Calculated properties

Crystal; System; Theory; Remark; Stable charge with the Fermi level at the VBM of amorphous In3GaZn2O8 [e]; Stable charge with the Fermi level at the CBM of amorphous In3GaZn2O8 [e]
C on O's site near the interface of amorphous Al2O3 on amorphous In3GaZn2O8; 2.3 Å into the amorphous In3GaZn2O8 from interface 1; HISS; "one site in one model; shallow levels aren't counted; a nearby site is lower; a lower state of another sort isn't counted; includes a wider rearrangement of the stack"; 6; 4